Computed values

When La(HCO2)3 in R3m is calculated with r²SCAN, the compression modulus is 76 GPa. We ran HSE on MgZnSeS in R3m and found that its magnetization M is 0.00 μB per atom. When Pb3CdSe4 in R-3m is calculated with r²SCAN, the volume per atom is 27.7 Å^3/atom. When BaNd2S4 in Pnma is calculated with HSE, the formation enthalpy is -2.35 eV/atom. We ran r²SCAN on Hg2CdSeS2 in Cm and found that its volume per atom is 26.9 Å^3/atom. We ran r²SCAN on Cd4ZnO5 in R3m and found that its mass per unit volume is 6.44 g/cm³, its energy above the convex hull of competing phases is 110 meV atom⁻¹ and its cohesive energy of the solid is 3.22 eV/atom. We ran r²SCAN on BiMn2O6 in P-31m and found that its magnetization M is 0.58 μB per atom. When Bi2SbS4Br in C2/m is calculated with r2SCAN+rVV10, the formation enthalpy is -0.46 eV/atom.